Calculated properties

According to LAK on r2SCAN geometries, a Ga atom (neighbours O at 1.90, 1.91 and 1.91 Å; H at 2.13 Å; nearest metal Ga at 2.96 Å; 1.97 Å from the defect) with the most spin in its sphere at an O vacancy holding one H (charge 0; as H on metal; the missing O was bonded to 3 Ga; nearest metals Ga at 1.8 Å, Ga at 2.0 Å, Ga at 2.2 Å, Ga at 3.2 Å and Ga at 3.3 Å) in glassy Ga<sub>2</sub>O<sub>3</sub> (remark: not checked against measurements; a learned potential made the glass; the isotropic part lacks core polarization; this form is never the stable one in HSE06) has an isotropic average Tr(A)/3 of the ⁶⁹Ga hyperfine tensor of 4836 MHz, a smallest-magnitude principal value of the ⁶⁹Ga hyperfine tensor of 4758 MHz, a ⁶⁹Ga hyperfine coupling A<sub>yy</sub> (intermediate-magnitude principal value) of 4761 MHz and a principal ⁶⁹Ga HFCC (largest in magnitude) of 4990 MHz.

According to r2SCAN, a Ga atom (neighbours O at 1.81, 1.81 and 1.92 Å; nearest metal Zn at 2.55 Å; 3.02 Å from the defect) with the most spin in its sphere at an O vacancy holding one H (charge 0; as H on metal; the missing O was bonded to 2 Ga and 1 Zn; nearest metals Zn at 1.6 Å, Ga at 1.8 Å, Zn at 3.0 Å, Ga at 3.0 Å and Zn at 3.4 Å) in amorphous Ga-Zn oxide (Ga:Zn = 1:2) (remark: not checked against measurements; a learned potential made the glass; this method's Ga and In couplings were 30 to 70% too small in two measured radicals; the isotropic part lacks core polarization; this form is never the stable one in HSE06) has an isotropic average Tr(A)/3 of the ⁶⁹Ga hyperfine tensor of 1049 MHz, a smallest-magnitude principal value of the ⁶⁹Ga hyperfine tensor of 977 MHz, a ⁶⁹Ga hyperfine coupling A<sub>yy</sub> (intermediate-magnitude principal value) of 986 MHz and a principal ⁶⁹Ga HFCC (largest in magnitude) of 1184 MHz.

According to LAK on r2SCAN geometries, the metal with the most spin at an O vacancy (charge +1) in amorphous indium gallium oxide with an atomic In:Ga ratio of 1:1 (remark: not checked against measurements; a learned potential made the glass; the isotropic part lacks core polarization; such forms are almost never the stable ones; some sites may ionize in a larger cell; some sites aren't minima in HSE06) has an isotropic ⁶⁹Ga hyperfine coupling (mean over 14 sites where that is Ga) of 1798 MHz, an isotropic ⁶⁹Ga hyperfine coupling (lowest of 14 sites where that is Ga) of 723 MHz, an isotropic ⁶⁹Ga hyperfine coupling (highest of 14 sites where that is Ga) of 3628 MHz, a scatter (1σ) of the isotropic ⁶⁹Ga hyperfine coupling (over 14 sites where that is Ga) of 829 MHz, an isotropic ⁶⁹Ga hyperfine coupling (mean over the 11 sites where it's bonded to 3 O) of 1908 MHz and an isotropic ⁶⁹Ga hyperfine coupling (mean over the 3 sites where it's bonded to 4 O) of 1399 MHz.

According to r2SCAN, a Ga atom (neighbours O at 1.78, 1.95 and 1.97 Å; nearest metal Ga at 2.92 Å; 4.09 Å from the defect) with the most spin in its sphere at an O vacancy (charge +1; the missing O was bonded to 1 In and 2 Ga; nearest metals Ga at 1.7 Å, In at 1.9 Å, Ga at 2.3 Å, In at 2.7 Å and Ga at 3.5 Å) in amorphous indium gallium oxide with an atomic In:Ga ratio of 1:2 (remark: not checked against measurements; a learned potential made the glass; this method's Ga and In couplings were 30 to 70% too small in two measured radicals; the isotropic part lacks core polarization; this form is never the stable one in HSE06) has an isotropic average Tr(A)/3 of the ⁶⁹Ga hyperfine tensor of 2673 MHz, a smallest-magnitude principal value of the ⁶⁹Ga hyperfine tensor of 2607 MHz, a ⁶⁹Ga hyperfine coupling A<sub>yy</sub> (intermediate-magnitude principal value) of 2611 MHz and a principal ⁶⁹Ga HFCC (largest in magnitude) of 2802 MHz.

According to LAK on r2SCAN geometries, a Ga atom (neighbours O at 1.83, 1.86 and 1.91 Å; nearest metal Ga at 3.18 Å; 2.68 Å from the defect) with the most spin in its sphere at an O vacancy holding one H (charge 0; as H on metal; the missing O was bonded to 2 Ga and 1 Zn; nearest metals Zn at 1.7 Å, Ga at 1.7 Å, Ga at 2.7 Å, Ga at 3.6 Å and In at 3.8 Å) in amorphous InGaZnO4 of low density (4.75 g/cm³) (remark: not checked against measurements; a learned potential made the glass; it may ionize in a larger cell; the isotropic part lacks core polarization; this form is never the stable one in HSE06) has an isotropic average Tr(A)/3 of the ⁶⁹Ga hyperfine tensor of 1936 MHz, a smallest-magnitude principal value of the ⁶⁹Ga hyperfine tensor of 1879 MHz, a ⁶⁹Ga hyperfine coupling A<sub>yy</sub> (intermediate-magnitude principal value) of 1881 MHz and a principal ⁶⁹Ga HFCC (largest in magnitude) of 2050 MHz.

At the r2SCAN level, a Ga atom (neighbours O at 1.89, 1.91 and 1.93 Å; nearest metal Zn at 2.81 Å; 2.07 Å from the defect) with the most spin in its sphere at an O vacancy holding one H (charge 0; as H on metal; the missing O was bonded to 2 Ga and 1 Zn; nearest metals Ga at 1.7 Å, Ga at 2.1 Å, Zn at 2.2 Å, Ga at 3.1 Å and Ga at 3.3 Å) in amorphous Ga-Zn oxide (Ga:Zn = 2:1) (remark: not checked against measurements; a learned potential made the glass; it may ionize in a larger cell; this method's Ga and In couplings were 30 to 70% too small in two measured radicals; the isotropic part lacks core polarization; this form is never the stable one in HSE06) shows an isotropic average Tr(A)/3 of the ⁶⁹Ga hyperfine tensor of 3325 MHz, a smallest-magnitude principal value of the ⁶⁹Ga hyperfine tensor of 3265 MHz, a ⁶⁹Ga hyperfine coupling A<sub>yy</sub> (intermediate-magnitude principal value) of 3266 MHz and a principal ⁶⁹Ga HFCC (largest in magnitude) of 3446 MHz.

According to LAK on r2SCAN geometries, a Ga atom (neighbours O at 1.86, 1.92, 1.92, 1.94 and 2.02 Å; nearest metal Ga at 2.82 Å; 4.04 Å from the defect) at interstitial H (charge 0; as H on metal; nearest metals Ga at 2.0 Å, Ga at 2.4 Å, Ga at 2.9 Å, Ga at 3.0 Å and Ga at 3.0 Å) in amorphous Ga-Zn oxide (Ga:Zn = 5:1) (remark: a learned potential made the glass; the isotropic part lacks core polarization; this form is never the stable one in HSE06) has an isotropic average Tr(A)/3 of the ⁶⁹Ga hyperfine tensor of 20.6 MHz, a smallest-magnitude principal value of the ⁶⁹Ga hyperfine tensor of 18.2 MHz, a ⁶⁹Ga hyperfine coupling A<sub>yy</sub> (intermediate-magnitude principal value) of 18.6 MHz and a principal ⁶⁹Ga HFCC (largest in magnitude) of 25.1 MHz.

According to LAK on r2SCAN geometries, a Ga atom (neighbours O at 1.87, 1.88, 1.90, 2.01 and 2.21 Å; nearest metal Ga at 3.08 Å; 4.47 Å from the defect) at an O vacancy (charge +1; the missing O was bonded to 1 In and 2 Ga; nearest metals Ga at 1.8 Å, Ga at 2.0 Å, In at 3.1 Å, Ga at 3.2 Å and Zn at 3.3 Å) in amorphous 1:4:1 indium-gallium-zinc oxide (remark: not checked against measurements; a learned potential made the glass; the isotropic part lacks core polarization; this form is never the stable one in HSE06) has an isotropic average Tr(A)/3 of the ⁶⁹Ga hyperfine tensor of 77.6 MHz, a smallest-magnitude principal value of the ⁶⁹Ga hyperfine tensor of 75.3 MHz, a ⁶⁹Ga hyperfine coupling A<sub>yy</sub> (intermediate-magnitude principal value) of 75.9 MHz and a principal ⁶⁹Ga HFCC (largest in magnitude) of 81.5 MHz.

At the r2SCAN level, a Ga atom (neighbours O at 1.83, 1.86 and 1.97 Å; nearest metal Zn at 2.68 Å; 1.58 Å from the defect) with the most spin in its sphere at an O vacancy (charge +1; the missing O was bonded to 1 Ga and 2 Zn; nearest metals Ga at 1.6 Å, Zn at 1.8 Å, Zn at 2.3 Å, Ga at 3.1 Å and Ga at 3.5 Å) in amorphous gallium zinc oxide with an atomic Ga:Zn ratio of 1:1 (remark: not checked against measurements; a learned potential made the glass; this method's Ga and In couplings were 30 to 70% too small in two measured radicals; the isotropic part lacks core polarization; this form is never the stable one in HSE06) shows an isotropic average Tr(A)/3 of the ⁶⁹Ga hyperfine tensor of 1996 MHz, a smallest-magnitude principal value of the ⁶⁹Ga hyperfine tensor of 1921 MHz, a ⁶⁹Ga hyperfine coupling A<sub>yy</sub> (intermediate-magnitude principal value) of 1923 MHz and a principal ⁶⁹Ga HFCC (largest in magnitude) of 2143 MHz.

At the HSE06 on r2SCAN geometries level, a Ga atom (neighbours O at 1.93, 1.94, 1.97, 1.97 and 1.98 Å; nearest metal Ga at 2.84 Å; 2.22 Å from the defect) at interstitial H (charge 0; as unbonded H; nearest metals Ga at 2.2 Å, Ga at 2.9 Å, Ga at 3.0 Å, Ga at 3.1 Å and Ga at 3.1 Å) in amorphous indium gallium oxide with an atomic In:Ga ratio of 1:5 (remark: a learned potential made the glass; this method's Ga and In couplings were 30 to 70% too small in two measured radicals; the isotropic part lacks core polarization; this form is never the stable one in HSE06) shows an isotropic average Tr(A)/3 of the ⁶⁹Ga hyperfine tensor of -102 MHz, a smallest-magnitude principal value of the ⁶⁹Ga hyperfine tensor of -85.0 MHz, a ⁶⁹Ga hyperfine coupling A<sub>yy</sub> (intermediate-magnitude principal value) of -110 MHz and a principal ⁶⁹Ga HFCC (largest in magnitude) of -112 MHz.

According to HSE06 on r2SCAN geometries, a Ga atom (neighbours O at 1.82, 1.82, 1.87 and 1.88 Å; nearest metal Ga at 3.08 Å; 4.44 Å from the defect) at interstitial H (charge 0; as H on metal; nearest metals Zn at 1.9 Å, Ga at 2.7 Å, Ga at 3.0 Å, Ga at 3.2 Å and Zn at 3.4 Å) in amorphous 1:2:1 indium-gallium-zinc oxide (remark: a learned potential made the glass; the structure isn't a minimum in HSE06; this method's Ga and In couplings were 30 to 70% too small in two measured radicals; the isotropic part lacks core polarization; this form is never the stable one in HSE06) has an isotropic average Tr(A)/3 of the ⁶⁹Ga hyperfine tensor of 18.5 MHz, a smallest-magnitude principal value of the ⁶⁹Ga hyperfine tensor of 15.9 MHz, a ⁶⁹Ga hyperfine coupling A<sub>yy</sub> (intermediate-magnitude principal value) of 16.1 MHz and a principal ⁶⁹Ga HFCC (largest in magnitude) of 23.5 MHz.

According to HSE06 on r2SCAN geometries, a Ga atom (neighbours O at 1.86, 1.89 and 1.90 Å; nearest metal Ga at 2.65 Å; 1.73 Å from the defect) at an O vacancy holding one H (charge 0; as H on metal; the missing O was bonded to 1 In, 2 Ga and 1 Zn; nearest metals Ga at 1.7 Å, Ga at 1.9 Å, Zn at 1.9 Å, In at 2.6 Å and Ga at 3.2 Å) in amorphous 1:3:6 indium-gallium-zinc oxide (remark: not checked against measurements; a learned potential made the glass; this method's Ga and In couplings were 30 to 70% too small in two measured radicals; the isotropic part lacks core polarization; this form is never the stable one in HSE06) has an isotropic average Tr(A)/3 of the ⁶⁹Ga hyperfine tensor of 1355 MHz, a smallest-magnitude principal value of the ⁶⁹Ga hyperfine tensor of 1303 MHz, a ⁶⁹Ga hyperfine coupling A<sub>yy</sub> (intermediate-magnitude principal value) of 1306 MHz and a principal ⁶⁹Ga HFCC (largest in magnitude) of 1457 MHz.

According to LAK on r2SCAN geometries, a Ga atom (neighbours O at 1.84, 1.85 and 1.89 Å; nearest metal Zn at 3.12 Å; 1.8 Å from the defect) with the most spin in its sphere at an O vacancy (charge +1; the missing O was bonded to 2 In, 1 Ga and 1 Zn; nearest metals Ga at 1.8 Å, Zn at 1.9 Å, In at 2.7 Å, In at 2.8 Å and Zn at 3.3 Å) in amorphous In-Ga-Zn oxide (In:Ga:Zn = 2:1:2) (remark: not checked against measurements; a learned potential made the glass; the isotropic part lacks core polarization; this form is never the stable one in HSE06) has an isotropic average Tr(A)/3 of the ⁶⁹Ga hyperfine tensor of 907 MHz, a smallest-magnitude principal value of the ⁶⁹Ga hyperfine tensor of 856 MHz, a ⁶⁹Ga hyperfine coupling A<sub>yy</sub> (intermediate-magnitude principal value) of 857 MHz and a principal ⁶⁹Ga HFCC (largest in magnitude) of 1006 MHz.